Calculated properties

Task: estimate the PBEsol on HSE06 geometries result for substitutional Pt on the Mg site (PtMg) in rock-salt MgO (charge +1, spin 1/2, about D4h symmetry, nucleus: O with 1 Pt at 2.06 Å and 5 Mg at 2.13 to 2.18 Å, 2.06 Å from the atom with the most spin, mean of 4 alike).
Answer: isotropic hyperfine parameter a for ¹⁷O -8.60 MHz, anisotropic ¹⁷O hyperfine coupling constant b (A∥ = a + 2b) -2.90 MHz, ¹⁷O quadrupole coupling constant -6.19 MHz and Voronoi spin population of the atom 0.014 electrons

Task: estimate the r2SCAN+rVV10 result for Sn(NMe2)4 adsorbed on fluorinated rutile SnO2(110), with 4.7 terminal F and 4.7 bridging F per nm² (coverage 0.78 per nm², intact) (remark: the gap nearly closes, so it's sensitive to the cell and method; at best metastable, as a reacted form is lower in r2SCAN+rVV10).
Answer: nonlocal correlation contribution to the adsorption energy (dispersion) -0.76 eV

Q: What does r2SCAN + Landauer transport give for the Sc-doped Σ5 (210)[001] symmetric tilt grain boundary in bcc Mo (substituting for Mo, 1.13 solute atoms per nm²) (remark: this method missed its lab check on pure metals' clean boundaries; may not be converged)?
A: The impurity-induced excess boundary resistance (resistance × area) is 0.014 fΩ m², the Sharvin-corrected specific resistance is 0.960 fΩ m², the average electron reflection coefficient is 53.8 % and the area-normalized Landauer conductance is 0.5601 ×10¹⁵ S/m².

Q: What does PBE0-D3(BJ) on r2SCAN+rVV10 geometries give for the reaction Ge-Se + H2O → Ge-OH + H-Se of one molecule with one Ge-Se bond in amorphous phase of GeSe2 (at one 2.4 Å bond picked as typical, with the attacked Ge bonded to 4 Se, and the leaving Se to 2 Ge at an angle of 101° to the bond) (remark: a learned potential made the glass)?
A: The calculated zone-centre energy gap of the cell prior to the molecule's arrival is 2.25 eV, the calculated reactant-state energy gap of the cell at the Gamma point (molecule alongside) is 2.28 eV and the calculated Γ-point band gap of the product supercell is 2.18 eV.

Task: estimate the rev-vdW-DF2 result for an ordered monolayer of the phosphonic acid C11H23O3P (R-PO(OH)2 → RPO3H* + ½ H2, R = undec-10-enyl) on bare Ir(111) (3.93 molecules per nm², 1 per cell) (remark: not checked against measurements; a thicker slab probably binds a little more strongly).
Answer: per-molecule reaction energy ΔE_r (from the uncoated surface and gaseous reactant, ΔE_r < 0 favorable) -2.08 eV and area-normalized reaction energy with respect to the uncoated substrate and the vapor (negative values favorable) -8.2 eV/nm²

Q: What does rev-vdW-DF2 give for the reaction SiCl4* → SiCl3* + Cl* on Si-terminated NbSi2(10-12) precovered with 3.9 CH3O per nm² (1.53 nm² cell) (remark: this method missed its lab check on clean surfaces' barriers)?
A: The E_TS − E_IS, with the adsorbed reactant as initial state is 0.44 eV, the transition-state energy referenced to the vapour-phase reactant is 0.04 eV and the ΔE_a,app (covered − clean), with gas-phase reference states is 0.00 eV.

Task: estimate the r2SCAN meta-GGA result for an extra Ga atom in amorphous ZrB2 (relaxed from the largest voids, mean over sites) (remark: not checked against measurements; a learned potential made the glass).
Answer: solution energy relative to bulk Ga 0.69 eV

Task: estimate the TASK on r2SCAN geometries result for In-site-doped InSb (F-43m) with 2.3×10²⁰ Si atoms per cm³ (1.56% of that sublattice) (periodic array of neutral dopants, at the undoped r2SCAN+rVV10 lattice, no spin-orbit coupling) (remark: the same calculation in HSE06 missed its lab check; the sampled k-points may miss some valleys).
Answer: Fermi level with the valence band maximum set to zero 1.263 eV, optical band gap widening 0.923 eV, m*_e,opt 0.176 m₀ and intraband plasma frequency 1.33 eV

Task: estimate the LAK on r2SCAN geometries result for a Zn atom (bonded to 4 O; 2.98 Å from the defect) at interstitial H (charge +1; as a hydroxyl; nearest metals Ga at 2.5 Å, In at 2.6 Å, In at 2.7 Å, In at 2.8 Å and In at 2.8 Å) in a-InGaZnO (In:Ga:Zn = 3:2:1) (remark: such values missed their lab check; a learned potential made the glass).
Answer: ⁶⁷Zn quadrupole coupling constant (C_Q) 23.6 MHz

Q: What does GGA-PBEsol give for the band of the bend of OH bonded to two Hf (the 2nd highest in wavenumber of 6 such; one mode per cell) at the reacting site after the step O-H* + TaCl5 → O-TaCl4* + HCl on hydroxylated monoclinic HfO2(-111), with 2.3 terminal OH and 2.3 bridging OH per nm² (1.3 nm² cell) (remark: such values missed their lab check in r2SCAN+rVV10; the product may have lower forms)?
A: The harmonic vibrational wavenumber ν̃ is 1093 1/cm.

Q: What does transition-state theory on HSE06-D3(BJ)//r2SCAN+rVV10 give for the reaction SiH(NMe2)3 → SiH(NMe2)2* + NMe2* (dissociative adsorption) on bare amorphous InGaZnO4 (1.16 nm² cell) (remark: r2SCAN+rVV10 missed its lab check on barriers; a higher saddle may lie on the way; one patch of a glass that a learned potential made)?
A: The decadic logarithm of the unimolecular rate constant (s⁻¹) for reaction of the adsorbed complex at 100 °C is -5.0, the decadic logarithm of the unimolecular rate constant (s⁻¹) for reaction of the adsorbed complex at 200 °C is -1.3, the decadic logarithm of the unimolecular rate constant (s⁻¹) for reaction of the adsorbed complex at 300 °C is 1.1 and the decadic logarithm of the unimolecular rate constant (s⁻¹) for reaction of the adsorbed complex at 400 °C is 2.9.

Task: estimate the RPBE on rescaled r2SCAN geometries result for a free-standing 0.77 nm thick (010) film of RhSi in Pnma (5 atomic layers) (remark: functionals differ widely on its moments).
Answer: largest atomic moment, m_max 0.00 μB

Q: What does rev-vdW-DF2 give for the loss of one H atom from adsorbed CHCF2 to the Rh(100) surface, leaving CCF2* and H*?
A: The C–H distance in the transition state, breaking bond is 1.45 angstrom, the transition-state imaginary-mode wavenumber with immobile slab atoms, sign dropped is 688 1/cm, the net atomic Bader charges summed over the adsorbate in the transition state is -0.50 e and the zero-point energy correction to the forward activation energy is -0.15 eV.

Q: What does r2SCAN meta-GGA give for a Zn atom (with a share of the trapped electrons; neighbours O at 1.97, 2.08 and 2.12 Å; nearest metal In at 2.59 Å; 4.32 Å from the defect) at interstitial H (charge -1; as a hydroxyl; nearest metals Zn at 2.4 Å, Zn at 2.4 Å, Ga at 2.6 Å, In at 2.7 Å and Ga at 3.0 Å) in a-InGaZnO (In:Ga:Zn = 1:3:6) (remark: not checked against measurements; a learned potential made the glass; metals trap two of the electrons, and in HSE06 such forms are almost never as stable as charge +1; includes a lasting rearrangement of the glass; without the cell's charged background, about 0.2 eV higher per unit of positive charge; with the core hole its sign may differ)?
A: The initial-state Zn 1s core-level shift (CLS) from the mean Zn binding energy in the defect-free film is 0.42 eV and the initial-state Zn 1s core-level binding energy shift relative to the same atom in the defect-free structure is 0.45 eV.

Task: estimate the ωB97M-V/SMD//B3LYP-D4 with 12 explicit outer waters result for the solution-phase equilibrium [Sn(CH3N5)(OH)(H2O)2]⁺ ⇄ [Sn(CH2N5)(OH)(H2O)2] + H⁺ (solvent: water) (ligand, in any protonation state: 5-aminotetrazolate) (remark: this method missed its lab check; the method's mean absolute error on like measurements is 1.6 log units).
Answer: ionisation constant pKa at 25 °C 2.1 and standard Gibbs free energy change for the reaction at 25 °C 12.1 kJ mol⁻¹

Q: What does r2SCAN ΔSCF give for an O atom (neighbours Ga at 1.80 Å (which has 4 O), Ga at 1.93 Å (5 O), Ga at 1.93 Å (4 O); 3.21 Å from the defect) at interstitial H (charge -1; as H on metal; nearest metals Ga at 1.5 Å, Ga at 2.3 Å, Ga at 2.9 Å, Ga at 3.3 Å and In at 3.4 Å) in amorphous In-Ga-O with In:Ga = 1:5 (remark: not checked against measurements; a learned potential made the glass; usually not the lowest form at this charge; without the cell's charged background, about 0.2 eV higher per unit of positive charge)?
A: The XPS chemical shift ΔE_b of the O 1s level relative to its mean in the defect-free film is 0.24 eV.

Task: estimate the r2SCAN meta-GGA result for SrF2 in Fm-3m (fluorite-type structure, in shear on (001) along [110], other stresses relaxed) (remark: past the first instability in r2SCAN).
Answer: volumetric strain at a shear strain of 24.5% 1.4 %, volumetric strain at a shear strain of 28% 2.0 % and volumetric strain at a shear strain of 31.5% 2.8 %

Q: What does HSE06 hybrid DFT give for a C–C defect pair (CN–CN) in c-BN (charge -1, spin 1/2, about C2v symmetry, nucleus: B with 1 C at 1.56 Å and 3 N at 1.57 to 1.58 Å, 1.56 Å from the atom with the most spin, mean of 4 alike) (remark: in a test radical the isotropic part was over 25% off the all-electron value)?
A: The A(¹¹B) principal value (smallest in magnitude) is -7.69 MHz, the principal ¹¹B hyperfine coupling constant with the second-largest absolute value is -10.4 MHz, the principal ¹¹B hyperfine coupling constant with the largest absolute value is -11.5 MHz and the core contribution to A_iso(¹¹B) is 0.98 MHz.

Task: estimate the r2SCAN meta-GGA result for interstitial In near the interface of amorphous SiO2 on amorphous InGaZnO4 (model 2) (0.6 Å into the amorphous SiO2 from interface 1, bonded to 6 O at charge +3, bonded to 6 O at charge +1) (remark: one site in one model; one charge is only metastable; includes a wider rearrangement of the stack; not converged with the cell's size; the same calculation in HSE06 missed its lab check).
Answer: thermodynamic transition level ε(+3/+2) relative to the valence band maximum of amorphous InGaZnO4 2.28 eV and thermodynamic transition level ε(+3/+1) relative to the valence band maximum of amorphous InGaZnO4 1.61 eV

Task: estimate the r2SCAN+rVV10 result for a surface O atom (bonded to 2 H and Zn; donating 2 H bonds to O; 0.6 Å above the adsorbate-free surface's top heavy atom) beside intact adsorbed HfCl4 on hydroxylated (0001) slab of wurtzite ZnO (bridging OH: 5.6 nm⁻²) (coverage 0.92 per nm²) (remark: the slab has an unscreened polarization field; a bond of the surface opens).
Answer: smallest bonded O–H distance 0.99 angstrom, O-H bond length (max) 1.00 angstrom, internuclear distance of the oxygen-zinc bond 2.04 angstrom and shortest H···acceptor distance for H-bonds donated to O 1.71 angstrom

Task: estimate the ωB97M-V/SMD//B3LYP-D4 result for the aqueous oxidation of the Si-Ge bond of Si(OH)2-Ge on an edge of a ten-atom cage cut from silicon and capped with H, as on a (100) face, with Si elsewhere (a cluster model of SiGe) by H2O2 (3 further explicit waters, etchant at 1 mol/L, multistep oxidation) (remark: this method missed its lab check; in ωB97M-V/SMD it lies below a neighboring minimum, so is no barrier from that side).
Answer: free energy of TS1 (Si–O formation with H transfer) relative to the isolated reactants at 25 °C 58.7 kJ mol⁻¹

Task: estimate the TASK result for Ge_3≡Ge• with added OH near the interface of HfO2 on Ge(001) (0.6 Å into the Ge from interface 2, the lower (001) face of Ge against HfO2) (remark: one site in one model; a metastable level in HSE06; a lower structure may be missing; the passivant also bonds to other atoms; the passivant doesn't stay bonded at the defect; the defect moves or rebonds away from this site; the same calculation in HSE06 missed its lab check).
Answer: trap energy E_T − E_V for the -1/-2 transition, referenced to the Ge valence band 0.03 eV

Q: What does RPBE give for P_Si at the coincidence-site interface between C54 TiSi2(001) and TiN(111) terminated by Ti (one solute atom per 1.38 nm², matched at 7:19 surface cells, rotated by 4.2°, TiN strained by -3.1% and -3.6%, with a the shortest axis and c the longest) (remark: not checked against measurements; an idealized interface, with no sites tried inside the TiN; the host has moments that may be an artifact; the interface was relaxed in a higher electronic state)?
A: The min E_seg vs. substitutional solute in bulk TiSi2 (E_seg < 0: segregation favored) is -0.57 eV.

Q: What does HSE06 hybrid DFT give for a vacancy–Mg defect pair (VO–MgHf) in ZrHfO4 in Pc (on the O site with 2 Hf + 1 Zr neighbours at a mean 2.11 Å, net spin 0 μB at charge 0 and 1 μB at charge -1) (remark: such barriers missed their lab check, and real ones can be far lower)?
A: The Marcus electron-capture barrier, q = 0 is 0.00 eV.